Within r²SCAN, the N₄Ti₅ (10-13) surface (space group P-3m1, no. 164) is found to have a surface energy of 1.64 J/m2.
Within r2SCAN+rVV10, DyFrSe₂ (space group R-3m, no. 166) is found to have a bulk modulus of 41 GPa.
Cl₃Ga (space group P2₁/c, no. 14) was studied in r²SCAN, where its electrons' distance to the next band at their edge equals 0.31 eV, its holes' least distance to the next band, among the states near their edge equals 0.00 eV, its hole mass in the lightest direction equals 2.15 mₑ, its hole mass in the heaviest direction equals 13.93 mₑ, its distance from the holes' edge to the other spin's equals 0.00 eV and its holes' distance to the next band at their edge equals 0.06 eV.
Within r2SCAN+rVV10, Be₈PoTe₉Zn₂ (space group P1, no. 1) is found to have a formation energy of -0.43 eV/atom.